DFT results

Ga3P2As (Imm2, no. 44) / PET-OMat-S (machine-learned potential) / enthalpy of formation: -0.4 eV per atom
CaMgMn2Bi4 (Pmm2, no. 25) / PET-OMat-S (machine-learned potential) / enthalpy of formation: 0.0 eV per atom
AgScSe2 (I4_1/amd, no. 141) / LDA (remark: doubtful: it includes the strain energy of another functional's geometry) / enthalpy of formation: -1.0 eV per atom
ScNbSi4 (F222, no. 22) / PBE (remark: doubtful: it includes the strain energy of another functional's geometry) / enthalpy of formation: -0.5 eV per atom
Sr2TiNbS6 (P4/mmm, no. 123) / PBE / enthalpy of formation: -1.4 eV per atom
RhMoAl2 (P4/mmm, no. 123) / LAK (remark: doubtful: it includes the strain energy of another functional's geometry) / enthalpy of formation: -0.5 eV per atom
HfMoN2 (C2/m, no. 12) / SevenNet-l3i5 (machine-learned potential) / enthalpy of formation: -1.0 eV per atom
YAgCr3O8 (P3m1) / PBE+U / enthalpy of formation: -2.1 eV per atom
ordered Hf0.25Zr0.75Se2 (I-42m, no. 121) / LDA (remark: doubtful: it includes the strain energy of another functional's geometry) / enthalpy of formation: -1.1 eV per atom
KScZr2O6 (Amm2, no. 38) / PBEsol (remark: doubtful: it includes the strain energy of another functional's geometry) / enthalpy of formation: -3.1 eV per atom
NbV3O8 (Immm) / PBEsol / enthalpy of formation: -2.5 eV per atom
Rb6BiAs (P4/mmm, no. 123) / PBE / enthalpy of formation: -0.3 eV per atom
V2Te2P, sheet / r²SCAN / enthalpy of formation: -0.5 eV per atom
Rb2Pd3Se4 (Fddd, no. 70) / PBEsol / enthalpy of formation: -0.7 eV per atom
Hf5C2N3 (I4/mmm) / revTPSS (remark: doubtful: it includes the strain energy of another functional's geometry) / enthalpy of formation: -1.6 eV per atom
TiCo2Nb (P4/mmm, no. 123) / PBEsol (remark: not the ground state) / enthalpy of formation: -0.2 eV per atom
defect chalcopyrite HgIn2Te4 (I-4) / AM05 (remark: doubtful: it includes the strain energy of another functional's geometry) / enthalpy of formation: -0.3 eV per atom
TiNb3Co8 (P-4m2, no. 115) / PBEsol / enthalpy of formation: -0.2 eV per atom
Sc2In3AlN6 (Pm, no. 6) / r²SCAN / enthalpy of formation: -0.9 eV per atom
TiCoNi2Ge4 (Pm) / WC / enthalpy of formation: -0.2 eV per atom
Ta5C6 (P6_3/mcm, no. 193) / SevenNet-0 (machine-learned potential) / enthalpy of formation: -0.3 eV per atom
antifluorite Na2S (Fm-3m, no. 225) / PET-OMat-S (machine-learned potential) / enthalpy of formation: -1.1 eV per atom; vs measured: formation enthalpy = -364.8 kJ/mol (298 K)
Sb3AlN3As (P3m1, no. 156) / PBEsol / enthalpy of formation: 0.1 eV per atom
RuAl2 (Pmmn) / PBEsol (remark: doubtful: it includes the strain energy of another functional's geometry) / enthalpy of formation: -0.3 eV per atom
TlNbSe2Te2 (P-6m2, no. 187) / rev-vdW-DF2 / enthalpy of formation: -0.1 eV per atom
ordered LaGa0.5In0.5O3 (R-3, no. 148) / MACE-MPA-0 (machine-learned potential) / enthalpy of formation: -2.7 eV per atom
Sn2Sb2O5 (P-3m1, no. 164) / r²SCAN+rVV10 / enthalpy of formation: -0.8 eV per atom
AgIn2Au (Cmmm) / PET-OMat-S (machine-learned potential) / enthalpy of formation: 0.0 eV per atom
ordered Mg0.5Zn0.5O (P3m1, no. 156) / LDA (remark: doubtful: it includes the strain energy of another functional's geometry) / enthalpy of formation: -2.3 eV per atom
ordered SrZr0.5Ti0.5O3 (Amm2, no. 38), started as Cm / MACE-MPA-0 (machine-learned potential) / enthalpy of formation: -3.3 eV per atom
CsNSe (Amm2) / PBEsol+D3(BJ) / enthalpy of formation: 0.1 eV per atom
CuAu-ordered Ga0.5Al0.5As (P-4m2, no. 115) / LDA / enthalpy of formation: -0.4 eV per atom